According to LDA on r2SCAN+rVV10 geometries, an unsupported (101) nanosheet comprising 8 cationic layers of orthorhombic Pca21-ZrO2 (polar along c, F⁻ addition (positive face) paired with O-to-F exchange (negative face), 2 of each per cell, in-plane area 37 Å²) (remark: not checked against measurements; includes the effect of the field from its faces' net charge; the bare film is only metastable) has a total-energy change from the pristine slab per charge pair introduced at the surfaces, with HF as reactant and H2O as product (negative = exothermic) of -3.096 eV.